According to r2SCAN, Mg3Pd2Ag3 in P-62m has a mean density of states in a window of roughly ±0.2 eV centred on EF of 0.327 states/eV per atom.
At the PET-OMat-S (machine-learned potential) level, the (0001) surface of IrRhPd in P-3m1 (13.3 Å film) shows an E_surf of 1.2 J/m^2.